Within r2SCAN+rVV10//rev-vdW-DF2, the bond scission of adsorbed CH3CH(CH3)OH that gives CH3C(CH3)OH* and H* on tungsten (110) (remark: the same calculation in rev-vdW-DF2 missed its lab check) is found to have a forward barrier Ea,fwd, referenced to the adsorbed reactant of 0.83 eV and a TS energy vs. gas-phase reactant of -0.38 eV.

Within RPBE//rev-vdW-DF2, the reaction CH2C* → CHC* + H* on N-terminated ε-TaN(10-11) is found to have a forward barrier Ea,fwd, referenced to the adsorbed reactant of 0.90 eV.

Within r2SCAN+rVV10//rev-vdW-DF2, the fragmentation of adsorbed Mo(CO)4 into Mo(CO)3 and CO adspecies on Si-terminated t-MoSi2(112) (remark: the same calculation in rev-vdW-DF2 missed its lab check) is found to have a forward barrier Ea,fwd, referenced to the adsorbed reactant of 1.06 eV.

Within r2SCAN+rVV10//rev-vdW-DF2, the bond scission of adsorbed SiHF2 that gives SiF2* and H* on rhodium (211) (remark: the same calculation in rev-vdW-DF2 missed its lab check; the saddle is mainly another motion than the bond's breaking; the slab's lower magnetic state isn't used) is found to have a forward barrier Ea,fwd, referenced to the adsorbed reactant of 0.03 eV.

the dissociation of SiH2N(C(CH3)(NCH3))(CH3)* into Me-amd* and SiH2* on Ir(111) (Me-amd: N,N'-dimethylacetamidinate) was studied in r2SCAN+rVV10//rev-vdW-DF2 (remark: the same calculation in rev-vdW-DF2 missed its lab check), where its forward barrier Ea,fwd, referenced to the adsorbed reactant equals 0.98 eV.

Within r2SCAN+rVV10//rev-vdW-DF2, the reaction Ru(Me-amd)2(CO)2* → Ru(Me-amd)2(CO)* + CO* on Ru(0001) (Me-amd: N,N'-dimethylacetamidinate) (remark: the same calculation in rev-vdW-DF2 missed its lab check) is found to have a forward barrier Ea,fwd, referenced to the adsorbed reactant of 0.49 eV and a TS energy vs. gas-phase reactant of -3.82 eV.

Within r2SCAN+rVV10//rev-vdW-DF2, AlH(CH3)I* dissociation into AlHI* and CH3* on the Al/Sc-terminated Al3Sc(111) surface (remark: the same calculation in rev-vdW-DF2 missed its lab check) is found to have a forward barrier Ea,fwd, referenced to the adsorbed reactant of 0.84 eV and a TS energy vs. gas-phase reactant of -1.23 eV.

the reaction cyclo[C(CH2CH3)(Si)CHCHCHCH]* → (EtCp)* + Si* on Ni/Si-terminated NiSi(111) was studied in optB88-vdW//rev-vdW-DF2 (remark: the same calculation in rev-vdW-DF2 missed its lab check), where its forward barrier Ea,fwd, referenced to the adsorbed reactant equals 0.36 eV.

Within rev-vdW-DF2, the surface reaction CCCCC(a) → CCC(a) + C2(a) over Si-terminated PtSi(011) (axes b < a < c) (remark: this method missed its lab check; a much lower path may exist) is found to have a forward barrier Ea,fwd, referenced to the adsorbed reactant of 2.61 eV.

the surface reaction OH(ads) → H(ads) + O(ads) on Mo(111) was studied in rev-vdW-DF2 (remark: this method missed its lab check), where its forward barrier Ea,fwd, referenced to the adsorbed reactant equals 0.87 eV.

Within RPBE//rev-vdW-DF2, NiCl2_ad → NiCl_ad + Cl_ad on δ-Ni2Si (100) (Ni-terminated, axes b < a < c) is found to have a forward barrier Ea,fwd, referenced to the adsorbed reactant of 0.22 eV and a TS energy vs. gas-phase reactant of -2.52 eV.

the reaction Rh(CH3CH(CH2)CH3)(PF3)2* → Rh(PF3)2* + CH3CH(CH2)CH3* on Al/Rh-terminated RhAl(110) was studied in RPBE//rev-vdW-DF2, where its forward barrier Ea,fwd, referenced to the adsorbed reactant equals 0.65 eV.

Within r2SCAN+rVV10//rev-vdW-DF2, the reaction CNH* → NH* + C* on Si-terminated C54-TiSi2(111) (remark: the same calculation in rev-vdW-DF2 missed its lab check; the surface itself rearranges) is found to have a forward barrier Ea,fwd, referenced to the adsorbed reactant of 0.57 eV.

the surface reaction Ni(CH3N(CH3)CH2CHN(CH3)CH3)(ads) → Ni(ads) + CH3N(CH3)CH2CHN(CH3)CH3(ads) on NiSi2(111) (Si termination) was studied in optB88-vdW//rev-vdW-DF2 (remark: the same calculation in rev-vdW-DF2 missed its lab check; an earlier saddle may be higher), where its forward barrier Ea,fwd, referenced to the adsorbed reactant equals 0.86 eV.

the surface reaction AlCl(ads) → Al(ads) + Cl(ads) on Co(0001) was studied in rev-vdW-DF2 (remark: this method missed its lab check), where its forward barrier Ea,fwd, referenced to the adsorbed reactant equals 0.70 eV and its TS energy vs. gas-phase reactant equals -1.97 eV.

the reaction Mo(NH2)(Cp)* → Mo(NH2)* + (Cp)* on Mo/N-terminated β-Mo2N(001) was studied in r2SCAN+rVV10//rev-vdW-DF2 (remark: the same calculation in rev-vdW-DF2 missed its lab check; DFT didn't follow the whole path), where its forward barrier Ea,fwd, referenced to the adsorbed reactant equals 1.57 eV.

Within r2SCAN+rVV10//rev-vdW-DF2, the Al(CH3)I* → AlI* + CH3* step on the Al-terminated (110) facet of γ-TiAl (remark: the same calculation in rev-vdW-DF2 missed its lab check; the slab's lower magnetic state isn't used) is found to have a forward barrier Ea,fwd, referenced to the adsorbed reactant of 0.41 eV.

the reaction AlH(CH3)2Cl* → AlH(CH3)2* + Cl* on Al-terminated Al3Ti(110) was studied in optB88-vdW//rev-vdW-DF2 (remark: the same calculation in rev-vdW-DF2 missed its lab check), where its forward barrier Ea,fwd, referenced to the adsorbed reactant equals 0.24 eV.

the surface reaction HCOOH_ads → HCO_ads + OH_ads over Cu(111) was studied in rev-vdW-DF2 (remark: this method missed its lab check), where its forward barrier Ea,fwd, referenced to the adsorbed reactant equals 1.29 eV and its TS energy vs. gas-phase reactant equals 0.86 eV.

the reaction WOF4* → WF4* + O* on Si-terminated tetragonal WSi2(112) was studied in optB88-vdW//rev-vdW-DF2 (remark: the same calculation in rev-vdW-DF2 missed its lab check; a lower path, on which other bonds change too, may exist; only an estimate, as no saddle converged), where its forward barrier Ea,fwd, referenced to the adsorbed reactant equals 1.37 eV and its TS energy vs. gas-phase reactant equals 0.68 eV.

Within r2SCAN+rVV10//rev-vdW-DF2, the reaction cyclo[C(CH2)CCCHCH]* → CH2C(C)CHCHC* on Sc/Si-terminated ScSi(010) (axes c < a < b) (remark: the same calculation in rev-vdW-DF2 missed its lab check) is found to have a forward barrier Ea,fwd, referenced to the adsorbed reactant of 1.11 eV.

Within rev-vdW-DF2, the elementary step CH3NH* + * → CH2NH* + H* on RuAl(100) with Al termination (remark: this method missed its lab check) is found to have a forward barrier Ea,fwd, referenced to the adsorbed reactant of 1.33 eV.